| formula | space group | case | theory | remark | result |
|---|---|---|---|---|---|
| Sc4Rh7Ge6 | Im-3m, No. 229 | crystal structure from r2SCAN | LAK + Boltzmann transport with a constant relaxation time | the same calculation in r2SCAN missed its lab check on Hall coefficients for a constant mean free path | ordinary weak-field Hall coefficient at 295 K (negative if electron-like) 1.42 ×10⁻¹⁰ m³/C |
| NaSn5 | P-421m, No. 113 | crystal structure from r2SCAN | LAK + Boltzmann transport with a constant relaxation time | the same calculation in r2SCAN missed its lab check on Hall coefficients for a constant mean free path; so anisotropic that a polycrystal's value can lie far from the mean; numerically unsure, as it hardly conducts in one direction | ordinary weak-field Hall coefficient at 295 K (negative if electron-like) (field along a) -5.68 ×10⁻¹⁰ m³/C; ordinary weak-field Hall coefficient at 295 K (negative if electron-like) (field along c) -0.556 ×10⁻¹⁰ m³/C; ordinary weak-field Hall coefficient at 295 K (negative if electron-like) (averaged over directions) -3.97 ×10⁻¹⁰ m³/C |
| SrPdIn | Pnma, No. 62 | DFT-r2SCAN optimised structure, b_0 < a_0 < c_0 | PBEsol + Boltzmann transport with a constant relaxation time | the same calculation in r2SCAN missed its lab check on Hall coefficients for a constant mean free path; so anisotropic that a polycrystal's value can lie far from the mean | ordinary weak-field Hall coefficient at 295 K (negative if electron-like) (field along a) 2.41 ×10⁻¹⁰ m³/C; ordinary weak-field Hall coefficient at 295 K (negative if electron-like) (field along b) -0.756 ×10⁻¹⁰ m³/C; ordinary weak-field Hall coefficient at 295 K (negative if electron-like) (field along c) 1.88 ×10⁻¹⁰ m³/C; ordinary weak-field Hall coefficient at 295 K (negative if electron-like) (averaged over directions) 1.18 ×10⁻¹⁰ m³/C |
| YPtIn | P-62m | r2SCAN structure | PBEsol + Boltzmann transport with a constant mean free path | the same calculation in r2SCAN missed its lab check; so anisotropic that a polycrystal's value can lie far from the mean | ordinary weak-field Hall coefficient at 295 K (negative if electron-like) (field along a) 2.42 ×10⁻¹⁰ m³/C; ordinary weak-field Hall coefficient at 295 K (negative if electron-like) (field along c) 11.0 ×10⁻¹⁰ m³/C; ordinary weak-field Hall coefficient at 295 K (negative if electron-like) (averaged over directions) 5.27 ×10⁻¹⁰ m³/C |
| NaCl-type LaSe | - | crystal structure from r2SCAN | PBEsol + Boltzmann transport with a constant mean free path | the same calculation in r2SCAN missed its lab check; without dispersion, so weakly bound layers or chains may lie too far apart | ordinary weak-field Hall coefficient at 295 K (negative if electron-like) -2.94 ×10⁻¹⁰ m³/C |
| Pt3Sb2 | Ibam, No. 72 | r²SCAN meta-GGA geometry, axes labelled b, a, c from longest to shortest | r2SCAN + Boltzmann transport with a constant relaxation time | this method missed its lab check on Hall coefficients for a constant mean free path; the mean Hall coefficient's sign depends on the scattering that is assumed | ordinary weak-field Hall coefficient at 295 K (negative if electron-like) (field along a) 3.02 ×10⁻¹⁰ m³/C; ordinary weak-field Hall coefficient at 295 K (negative if electron-like) (field along b) 1.91 ×10⁻¹⁰ m³/C; ordinary weak-field Hall coefficient at 295 K (negative if electron-like) (field along c) 0.928 ×10⁻¹⁰ m³/C; ordinary weak-field Hall coefficient at 295 K (negative if electron-like) (averaged over directions) 1.95 ×10⁻¹⁰ m³/C |
| La2Ni2I | P-6m2, No. 187 | crystal structure from r2SCAN | HSE06 + Boltzmann transport with a constant relaxation time | the same calculation in r2SCAN missed its lab check on Hall coefficients for a constant mean free path; without dispersion, so weakly bound layers or chains may lie too far apart; the mean Hall coefficient's sign depends on the scattering that is assumed; so anisotropic that a polycrystal's value can lie far from the mean | ordinary weak-field Hall coefficient at 295 K (negative if electron-like) (field along a) 2.59 ×10⁻¹⁰ m³/C; ordinary weak-field Hall coefficient at 295 K (negative if electron-like) (field along c) 10.5 ×10⁻¹⁰ m³/C; ordinary weak-field Hall coefficient at 295 K (negative if electron-like) (averaged over directions) 5.22 ×10⁻¹⁰ m³/C |
| ScAgSn | P-62m, No. 189 | crystal structure from r2SCAN | r2SCAN + Boltzmann transport with a constant relaxation time | this method missed its lab check on Hall coefficients for a constant mean free path; so anisotropic that a polycrystal's value can lie far from the mean | ordinary weak-field Hall coefficient at 295 K (negative if electron-like) (field along a) -11.8 ×10⁻¹⁰ m³/C; ordinary weak-field Hall coefficient at 295 K (negative if electron-like) (field along c) 66.0 ×10⁻¹⁰ m³/C; ordinary weak-field Hall coefficient at 295 K (negative if electron-like) (averaged over directions) 14.1 ×10⁻¹⁰ m³/C |
| ScRh3B | Pm-3m | r2SCAN structure | r2SCAN + spin-orbit coupling + Boltzmann transport with a constant mean free path | the same calculation in r2SCAN missed its lab check | ordinary weak-field Hall coefficient at 295 K (negative if electron-like) 1.20 ×10⁻¹⁰ m³/C |
| BaCuN | C2/c, No. 15 | r²SCAN geometry, b < c < a setting | LAK + Boltzmann transport with a constant relaxation time | the same calculation in r2SCAN missed its lab check on Hall coefficients for a constant mean free path; its Fermi surface is small, so slight doping could change this greatly; it has a gap, or nearly one, in some functional, so may be no metal; so anisotropic that a polycrystal's value can lie far from the mean | ordinary weak-field Hall coefficient at 295 K (negative if electron-like) (averaged over directions) -4340 ×10⁻¹⁰ m³/C |
| Hf2Ge | I4/mcm, No. 140 | crystal structure from r2SCAN | LAK + Boltzmann transport with a constant relaxation time | the same calculation in r2SCAN missed its lab check on Hall coefficients for a constant mean free path; so anisotropic that a polycrystal's value can lie far from the mean | ordinary weak-field Hall coefficient at 295 K (negative if electron-like) (field along a) 2.71 ×10⁻¹⁰ m³/C; ordinary weak-field Hall coefficient at 295 K (negative if electron-like) (field along c) 21.5 ×10⁻¹⁰ m³/C; ordinary weak-field Hall coefficient at 295 K (negative if electron-like) (averaged over directions) 8.99 ×10⁻¹⁰ m³/C |
| fcc Cs | - | crystal structure from r2SCAN | PBEsol + Boltzmann transport with a constant mean free path | the same calculation in r2SCAN missed its lab check | ordinary weak-field Hall coefficient at 295 K (negative if electron-like) -6.19 ×10⁻¹⁰ m³/C |